IrSi4P4 (space group P1) was studied in DFT (r2SCAN), where its electric field gradient Vzz at Ir equals -4.73 ×10²¹ V/m², its asymmetry parameter η of the Ir EFG tensor equals 0.66, its Ir quadrupolar coupling constant CQ (absolute value) equals 93.3 MHz and its highest NQR transition frequency for Ir equals 50.0 MHz.
Within DFT (r2SCAN), the 193Ir Mössbauer spectrum of hexagonal YIr₃Si₂ (space group P6/mmm) is found to have an iridium quadrupole splitting Δ of 2.12 mm/s, an electric field gradient Vzz at Ir of 13.5 ×10²¹ V/m² and an asymmetry parameter η of the Ir EFG tensor of 0.29.
Within r2SCAN+rVV10, monoclinic Sr(H₂PO₂)₂ (strontium hypophosphite) (space group C2/c) (at 300 K) is found to have a heat-carrier mean free path (median) of 18 nm.
Within r2SCAN+rVV10, the 197Au Mössbauer spectrum of monoclinic Ba₆RhAu (space group C2/m) is found to have a gold quadrupole splitting Δ of 0.57 mm/s, an electric field gradient Vzz at Au of 5.33 ×10²¹ V/m² and an asymmetry parameter η of the Au EFG tensor of 0.21.
Within r2SCAN with HSE06 band edges, zirconium-site niobium (Nb_Zr) in rhombohedral Ba₂Zr₇O₁₆ (space group R-3) (site 3a at 0 0 0) is found to have a full width at half maximum of the emission band at 300 K for hole capture at charge 0 of 0.58 eV.
Within DFT (r2SCAN), monoclinic Li₄MnCr₃O₈ (space group C2/m) is found to have a θCW of -251 K.
tetragonal MnZn₂Ga (space group P4/mmm) was studied in r2SCAN+SOC, where its MAE per unit volume equals 0.086 MJ/m³, its magnetic anisotropy energy (MAE) equals 0.030 meV per magnetic atom and its anisotropy field equals 0.33 T.
Within DFT (r2SCAN), orthorhombic Ag₂MnBr₆ (space group Pnnm) is found to have a Curie temp. of 194 K, a magnetic transition temperature from mean-field theory (MFT) of 219 K, a θCW of 219 K and a magnon bandwidth W of 43 meV.